{"compound": "Ni6CuAl", "space_group": "P4/mmm, #123", "system": "(112)-oriented surface", "method": "r²SCAN", "workfunction [eV]": 4.89}
{"compound": "Hf5OsSb2", "space_group": "I4/mcm", "system": "(100) surface", "method": "r²SCAN", "workfunction [eV]": 4.06}
{"compound": "filled β-Mn-type Mo3Ni2N", "system": "(310)-oriented surface, no spin", "method": "r²SCAN", "workfunction [eV]": 4.46}
{"compound": "AgSn2Sb3", "space_group": "Immm, #71", "system": "(110)-oriented surface", "method": "r²SCAN", "workfunction [eV]": 4.40}
{"compound": "Ir3Si", "space_group": "I4/mcm", "system": "(103) surface", "method": "r²SCAN", "workfunction [eV]": 5.03}
{"compound": "Nb5Ge3B", "space_group": "P63/mcm, #193", "system": "(10-10)-oriented surface", "method": "r²SCAN", "workfunction [eV]": 4.59}
{"compound": "Hf2ReN2", "space_group": "I4/mmm, #139", "system": "(001)-oriented surface", "method": "r²SCAN", "workfunction [eV]": 3.16}
{"compound": "ScRu2Sb", "space_group": "Fm-3m", "system": "(210) surface", "method": "r²SCAN", "workfunction [eV]": 3.73}